compound; space group; method; remark; enthalpy of formation [eV/atom]
LaMn12; I4/mmm; DFT (r2SCAN); doubtful; 0.0
La3Al15Si5O37; Cc; DFT (PBEsol); doubtful: the cell isn't fully relaxed; -3.0
Ag2CuPS4; Aem2; DFT (PBEsol); -; -0.2
Pd3In4; R-3m; vdW-DF2; -; -0.4
Sr2Ti2O5; Pmmm; DFT (r2SCAN); -; -3.2
Hf2AuAl; I4/mmm; RPA@r²SCAN; -; -0.4
CaLaRu4Ge4; P4/mmm; WC; doubtful: it includes the strain energy of another functional's geometry; -0.6
AgSbO; Pnma; DFT (r2SCAN); doubtful: two programs disagree under PBEsol; -0.3
CdScSbS; R3m; DFT (PBEsol); -; -0.6
W5Ni; Cmmm; SevenNet-l3i5 (machine-learned potential); -; 0.1
Zn2Cd2SSe3; P-421m; DFT-LDA; doubtful: it includes the strain energy of another functional's geometry; -0.6
Y3Pd2Mg7; R-3m; MACE-MPA-0 (machine-learned potential); -; -0.3